r2SCAN+D3(BJ)-ATM gives ZnAg<sub>2</sub>SiSe<sub>4</sub> (I-42m) (on the lattice of Ag2ZnSiS4) (remark: without LO-TO splitting) a maximum zone-center phonon frequency (no LO-TO splitting) of 487 cm-1.
MACE-MPA-0 (machine-learned potential) gives Bi3InO (Pm-3m) (remark: without LO-TO splitting) a maximum zone-center phonon frequency (no LO-TO splitting) of 108 cm-1.
GGA-PBEsol predicts that Hg3Zn5S5Se3 (P3m1) (+2.4% biaxial strain in the (0001) plane, other dimensions held) (remark: without LO-TO splitting) has a maximum zone-center phonon frequency (no LO-TO splitting) of 310 cm-1.
r²SCAN predicts that intermetallic Re<sub>2</sub>CoSn<sub>3</sub> (Cmmm) (on the lattice of Mn2CoSn3) (remark: doubtful: the cells may be in different spin or electronic states, so their differences needn't come from the stated change; without LO-TO splitting) has a maximum zone-center phonon frequency (no LO-TO splitting) of 240 cm-1.